First-principles data

formula; space group; case; functional; remark; result
(0001) face of beta-Si3N4 carrying 6.0 NH2 sites and 6.0 NH sites per nm²; -; band of the symmetric N-H stretch of hydrogen-bonded NH2 bonded to Hf and Si (one mode per cell) at the reacting site after the step N-H* + HfI4 → N-HfI3* + HI, 1.5 nm² surface cell; r2SCAN+rVV10; "such values missed their lab check in r2SCAN+rVV10; the product may have lower forms"; "harmonic wavenumber 3398 cm⁻¹; harmonic vibrational frequency upon H-to-D isotopic substitution 2458 cm⁻¹"
H-terminated Si(100)-(2×1) (one H per dimer atom); -; ordered monolayer of the alkene C9H10 (Si-H* + R-CH=CH2 → Si-CH2CH2R*, R = benzyl), grafting density 3.38 molecules/nm², 2 per simulation cell; optB88-vdW on rev-vdW-DF2 geometries; "this kind of calculation missed its lab check; such changes were mostly too negative"; vacuum level shift ΔE_vac on coating, excluding band bending -0.55 eV
amorphous indium gallium zinc oxide with an atomic ratio of In:Ga:Zn = 3:1:1; -; O atom (bonded to 2 In and 2 Zn at 1.94 to 2.45 Å), pristine, quenched model 6; HSE06 on r2SCAN geometries; "such values missed their lab check; a learned potential made the glass; the sign means little, as η is near 1"; nuclear quadrupole coupling constant C_Q of ¹⁷O -3.88 MHz
iridium; Fm-3m, no. 225; Mn_Ir + N_i defect complex, 108-site supercell, pair separation 3.22 Å, 2 common host neighbors, N coordinated by 4 Ir; r2SCAN meta-GGA; -; shortest N-Ir interatomic distance 1.91 angstrom
N vacancy with added O near the interface of Si3N4 on the polar faces of GaN; -; interface 2 (Si3N4 on N-polar GaN(000-1)), 6.0 Å into the GaN; HISS; "one site in one model; not checked against measurements"; "energy change upon passivation, with atoms supplied by or released as O2 molecules and the Fermi energy at the center of the GaN bandgap (negative when exothermic) -5.60 eV; passivation reaction energy (negative if exothermic) from H2O, releasing H2 (Fermi level at mid-gap of GaN) -2.84 eV"
monoclinic HfO2(001) on amorphous SiO2; -; "Hf atom (bonded to 6 O at 1.91 to 2.20 Å; 6.0 Å from the defect's centre; 1.7 Å into the monoclinic HfO2 from the interface) at interstitial H (charge -1; 4.2 Å into the monoclinic HfO2 from the interface) in a stack"; HSE06 ΔSCF; "atoms' shifts narrowly missed their lab check; one small model of the interface; the frozen core made Hf's shifts 21% too large in test molecules"; Hf 4f CLS vs. the average BE in the defect-free m-HfO2 interior -0.50 eV
amorphous In-Ga-Zn oxide (In:Ga:Zn = 1:3:6); -; "O atom (neighbours Zn at 1.96 Å (which has 3 O), Zn at 2.05 Å (4 O), In at 2.19 Å (5 O), In at 2.26 Å (5 O); 2.94 Å from the defect) at an O vacancy holding one H (charge 0; as H on metal; the missing O was bonded to 1 Ga and 3 Zn; nearest metals Zn at 1.5 Å, Zn at 1.9 Å, Zn at 2.3 Å, Ga at 2.5 Å and In at 3.6 Å)"; LAK on r2SCAN geometries; "not checked against measurements; a learned potential made the glass; it may ionize in a larger cell; this form is never the stable one in HSE06"; "isotropic component of the ¹⁷O hyperfine tensor -42.9 MHz; oxygen-17 principal hyperfine parameter A of smallest magnitude -35.5 MHz; intermediate-magnitude principal value of the ¹⁷O hyperfine tensor -35.5 MHz; ¹⁷O HFC tensor principal value of greatest magnitude -57.6 MHz"
platinum dialuminide; Fm-3m, no. 225; freestanding (110) thin film (t = 0.63 nm), 3-atomic-layer film with current flowing along [001] at 300 K; PBEsol on rescaled r2SCAN geometries; not checked against measurements; "ballistic conductance per unit width at E − EF = -0.2 eV 5.50 G₀/nm; ballistic conductance per unit width at E − EF = -0.1 eV 6.64 G₀/nm; ballistic conductance per unit width at E − EF = +0.1 eV 6.55 G₀/nm; ballistic conductance per unit width at E − EF = +0.2 eV 5.62 G₀/nm"
bare (110)-oriented molybdenum surface; -; "C atom (bonded to 3 H and O; one of 4 alike) of intact adsorbed Ti(OMe)4, at a coverage of 0.89/nm²"; PBEsol ΔSCF on r2SCAN+rVV10 geometries; not checked against measurements; core-level C 1s binding-energy shift (relative to C bonded to 3 H and O in gaseous Ti(OMe)4, after adding the adsorbate-free surface's work function) -1.02 eV
Hf(N(CH3)2)3Cp adsorbed on Si-terminated HfSi(210) (axes b < c < a); -; -; rev-vdW-DF2; this method missed its lab check on binding energies; "harmonic Gibbs free energy of adsorption at 10 Pa and 200 °C 0.06 eV; harmonic Gibbs free energy of adsorption at 10 Pa and 300 °C 0.40 eV; harmonic Gibbs free energy of adsorption at 10 Pa and 400 °C 0.74 eV"
zinc-blende SiGe; F-43m; Ga on Si's site next to a vacancy of Ge, an ordered alloy, net spin 1 μB at charge 0 and 2 μB at charge -1; HISS; "the same atoms are lower as another defect; the spin is unsure; the carrier changes its orbital on the way; from an extrapolated curve; such barriers missed their lab check, and real ones can be far lower"; "classical barrier to electron trapping by the defect in charge state 0, from configuration-coordinate curves 0.41 eV; hole capture barrier Eb (classical, CCD, initial charge state q = -1) 0.29 eV"
clean (001)-oriented C54 TiSi2 surface; -; Ti atom (bonded to 4 Br, and to 2 Si and 2 Ti of the surface) of intact adsorbed TiBr4, at a coverage of 0.64/nm²; RPBE ΔSCF on r2SCAN+rVV10 geometries; "its lab check passed, but had no case like this; the thin slab distorts; the surface is metastable, as it has a lower form; partly dissociated, with a bond stretched by over 18%; its calibration, in a metal, may not carry over; less sure for a transition metal in a compound"; BE(Ti 2p3/2) relative to the Fermi edge with single-line experimental calibration 454.32 eV